Computed values

aqueous cleavage of the Si-Si bond of SiH-Si at a corner of a ten-atom cage cut from silicon and capped with H, as on a (111) face (a cluster model of silicon) by HF, plus 3 explicit H2O, etchant conc. 1 M, proceeding associatively
functional: ωB97M-V/SMD//B3LYP-D4
remark: this method missed its lab check; a structure keeps a stray imaginary mode
electronic energy of the intermediate relative to the separated reactants (adduct): 32.2 kJ/mol

the aqueous cleavage of the Si-H bond of SiHF2-H by water, 3 further explicit waters, in pure water, associative path
functional: ωB97M-V/SMD//B3LYP-D4
remark: this method missed its lab check; a structure keeps a stray imaginary mode
electronic energy of the intermediate relative to the separated reactants (adduct): -24.9 kJ/mol